PbHgSr (P6_3mc, No. 186) was studied in DFT (r2SCAN), where its compression modulus equals 38 GPa.

VSc2Te4 (Cm, No. 8) was studied in r2SCAN+rVV10, where its compression modulus equals 50 GPa.

CaAg8Bi3 (P3m1) was studied in DFT (r2SCAN), where its compression modulus equals 72 GPa.

ScRuSi (Pnma) was studied in DFT (r2SCAN), where its compression modulus equals 162 GPa.

Within DFT (r2SCAN), Mn2LaP2 (I4/mmm, No. 139) is found to have a compression modulus of 79 GPa.

Within DFT (r2SCAN), SrPd3In2 (P6/mmm) is found to have a compression modulus of 93 GPa.

Zn4Sr3Si2 (C2/m, No. 12) was studied in DFT (r2SCAN), where its compression modulus equals 48 GPa.

Zr7Sr2O16 (R-3, No. 148) was studied in DFT (r2SCAN), where its compression modulus equals 187 GPa.

Within r2SCAN+rVV10, Rb2NbSCl5 (I4mm) is found to have a compression modulus of 19 GPa.

TmFe6Sn6 (P6/mmm) was studied in DFT (r2SCAN), where its compression modulus equals 105 GPa.

Ga6Fe6Zr (Immm, No. 71) was studied in DFT (r2SCAN), where its compression modulus equals 137 GPa.

Within DFT (r2SCAN), Y(IO3)3 (P21/c) is found to have a compression modulus of 28 GPa.

Within DFT (r2SCAN), Sn2AgPtSr2 (Pmc2_1, No. 26) is found to have a compression modulus of 61 GPa.

Within r2SCAN+rVV10, minyulite (KAl2(PO4)2(OH)·4H2O) is found to have a compression modulus of 61 GPa.

Within r2SCAN+U, VPbO3 (P4mm, No. 99) is found to have a compression modulus of 65 GPa.

Within DFT (r2SCAN), In9YCa2 (P4/mmm, No. 123) is found to have a compression modulus of 47 GPa.